Computed values

When TlBaI3 [Pnma, orthorhombic] is calculated with DFT (r2SCAN), the modulus of rigidity (G) is 7 GPa and the E-modulus is 17 GPa.